Simulation summary

Ti3VC2Sn2 in P3m1 by PET-OMAD-S (machine-learned potential) => VRH shear modulus G 84.25 GPa, Hill-averaged Young's modulus 210.0 GPa, C<sub>11</sub> 244.9 GPa, C<sub>12</sub> 83.85 GPa, C<sub>13</sub> 86.78 GPa, C<sub>33</sub> 237.6 GPa
SrSi2 in P63mc by DFT (PBEsol) (remark: doubtful: two programs disagree under PBEsol) => ħω_p (directional average) 2.380 eV
hexagonal ZrAuPb in P-6m2 by DFT (PBEsol) => formation energy per atom -0.20 eV/atom
SrCa3S4 in P4/mmm, +1.5% uniaxial strain along [110], other dimensions held by DFT (PBEsol) (remark: without LO-TO splitting) => maximum zone-center phonon frequency (no LO-TO splitting) 286 cm⁻¹
rhombohedral CsClF<sub>2</sub> in R-3m by PET-MAD-S 1.6 (machine-learned potential) => mean atomic volume 29.5 Å3/atom
tetragonal CaIrRuSi<sub>2</sub> in I-4m2 by DFT (r2SCAN) (remark: without LO-TO splitting) => maximum zone-center phonon frequency (no LO-TO splitting) 399 cm⁻¹
orthorhombic HfVC in Pmn2<sub>1</sub> by optB86b-vdW => formation energy per atom -0.53 eV/atom
tetragonal Ru<sub>2</sub>Ga<sub>3</sub> in I4/mmm, uniaxially strained by +1.5% along [100] by DFT (r2SCAN) => D(E) averaged from about 0.2 eV below to about 0.2 eV above E<sub>F</sub> 0.345 states/eV per atom, E<sub>strain</sub> 2.214 meV atom⁻¹, uniaxial stress (tension positive) 3.384 GPa